PBE gives breithauptite (NiSb) a density of states within about 0.2 eV of the Fermi energy of 0.542 states/eV per atom and a mean Fermi velocity ⟨v_F⟩ of 5.927 10⁵ m/s.

PBE gives BiAs(100) [C2/m] (3.6 Å film) (remark: doubtful) a density of states within about 0.2 eV of the Fermi energy of 0.086 states/eV per atom.

LDA predicts that NiZrSi2(100) [Pmn21] (7.7 Å film) has a density of states within about 0.2 eV of the Fermi energy of 0.338 states/eV per atom.

LDA gives orthorhombic PtSi(100) [Pnma] (11.3 Å film) a density of states within about 0.2 eV of the Fermi energy of 0.285 states/eV per atom.

LDA predicts that a 2D slab of WCSe [Pmn21] (1 layer) has a density of states within about 0.2 eV of the Fermi energy of 0.470 states/eV per atom.

PBE gives PdPtSi2 [Pmc21] a density of states within about 0.2 eV of the Fermi energy of 0.254 states/eV per atom, a Voigt–Reuss–Hill shear modulus of 67.67 GPa and a Young's modulus E in the Hill approximation of 178.2 GPa.

PBE gives B19 IrMo(100) (6.7 Å film) a density of states within about 0.2 eV of the Fermi energy of 1.150 states/eV per atom.

AM05 gives BiInZnNi(11-20) [P3m1] (6.4 Å film) a density of states within about 0.2 eV of the Fermi energy of 0.650 states/eV per atom.

PBEsol predicts that rocksalt InP(001) [Fm-3m] (10.9 Å film) has a density of states within about 0.2 eV of the Fermi energy of 0.467 states/eV per atom.

LDA gives NiAgBaP2(100) [I-4m2] (4.1 Å film) a density of states within about 0.2 eV of the Fermi energy of 0.696 states/eV per atom.

PBE predicts that a (100) film of NbMo (about 8 Å thick, with Re for the outermost Mo) (remark: doubtful) has a density of states within about 0.2 eV of the Fermi energy of 0.965 states/eV per atom.

LDA predicts that NiTiGeSi [Pmn21] has a density of states within about 0.2 eV of the Fermi energy of 0.339 states/eV per atom.